Computed values

Cu<sub>5</sub>In<sub>2</sub>Ga<sub>3</sub>S<sub>10</sub> [I-4] / r2SCAN / magnetic moment: 0.00 μB/atom
NbV3Cr4Al4 [P-3m1] / PBEsol / magnetic moment: 0.34 μB/atom
NaRu<sub>2</sub>O<sub>4</sub>F<sub>2</sub> [P4<sub>2</sub>/mnm] / r2SCAN / magnetic moment: 0.00 μB/atom
V2Sn [I4/mmm] / r2SCAN / magnetic moment: 0.00 μB/atom
Au<sub>2</sub>CSe [Cmcm] / r2SCAN+rVV10 / magnetic moment: 0.00 μB/atom
CuTaF8 [C2221] / r2SCAN+rVV10 / magnetic moment: 0.00 μB/atom
Mn<sub>3</sub>CoP<sub>3</sub> [C2/m] / r2SCAN+rVV10 / magnetic moment: 0.53 μB/atom
SrMo<sub>2</sub>O<sub>4</sub> [P2<sub>1</sub>/m] / r2SCAN (remark: the magnetic order is undecided) / magnetic moment: 0.04 μB/atom
Ag2CoGe2Te5 [P-3] / r2SCAN+rVV10 / magnetic moment: 0.00 μB/atom
MnFeSe<sub>2</sub>I [P2<sub>1</sub>/m] / r2SCAN+rVV10 / magnetic moment: 0.00 μB/atom
Al3C2N [Cm] / r2SCAN / magnetic moment: 0.00 μB/atom
SrCo<sub>2</sub>GeO<sub>6</sub> [P6<sub>3</sub>/m] / r2SCAN+U / magnetic moment: 0.00 μB/atom
Mn<sub>3</sub>P<sub>2</sub> [R32] / r2SCAN / magnetic moment: 0.00 μB/atom
K<sub>3</sub>CrMn<sub>2</sub>P<sub>3</sub> [Cmme] / r2SCAN / magnetic moment: 0.00 μB/atom
LiIr<sub>2</sub>H<sub>6</sub> [Fm-3m] / r2SCAN / magnetic moment: 0.00 μB/atom
Ti<sub>3</sub>V<sub>2</sub>Os<sub>3</sub> [R-3m] / OFR2 / magnetic moment: 0.00 μB/atom